4H-SiC in P6_3mc, no. 186, complex of magnesium incorporated on the silicon sublattice and vanadium incorporated on the silicon sublattice, 4H polytype, charge 0, Cs symmetry | DFT (r2SCAN) | average Mg–C bond length (4 bonds of the defect Mg, 96-site supercell, single k-point): 2.099 Å | total spin magnetic moment: 1 μ_B